Formula  Case  Functional  Remark  Ground-state Bader charge of Ti [e]  Ti Bader charge (core-hole state, incl. hole charge) [e]
TiN(111) covered by 2/3 ML O + 1/3 ML OH, both on the N sites that continue the bulk lattice  surface Ti atom (bonded to 2 O and 3 N, and to O of the adsorbate; 1.2 Å below the adsorbate-free surface's top heavy atom; one of 2 alike) beside reacted O3 (split into O (on Ti) and O2 (on Ti)), areal coverage of 1.08 per square nanometer  r²SCAN on r²SCAN+rVV10 geometries  an idealized termination; other products may be lower  1.99  1.62